LDA on r2SCAN+rVV10 geometries predicts that a free-standing (101) slab of tetragonal (P42/nmc) Hf0.5Zr0.5O2 with 6 cation layers (indexed on a 3.6 × 3.6 × 5.2 Å cell, Hf and Zr in alternate planes, bare, doped with 1 Sr for Hf and 1 O vacancy per 45 Å² cell, dopants in the outermost cation layer) (remark: the same calculation in r2SCAN+rVV10 missed its lab check; the doped film is only metastable; the doped film is only metastable with the dopants in the middle) has a segregation energy from the film's middle (negative if favorable) of -3.082 eV per Sr.
r2SCAN+rVV10 predicts that a free-standing (100) film of 6 cation layers cut from polar orthorhombic (Pca21) ZrO2 (polar axis c, 1×2 cell, bare, doped with 1 Sr for Zr and 1 O vacancy per 51 Å² cell, dopants in the outermost cation layer) (remark: this method missed its lab check; the doped film is only metastable with the dopants in the middle) has a segregation energy from the film's middle (negative if favorable) of -1.948 eV per Sr.